DFT results

| compound | space group | functional | calculated electronic band gap [eV] |
|---|---|---|---|
| orthorhombic NaTlO | Pmmn | HSE06 | 0.99 |
| Ag2ZnO2 | P43212 | r2SCAN | 0.53 |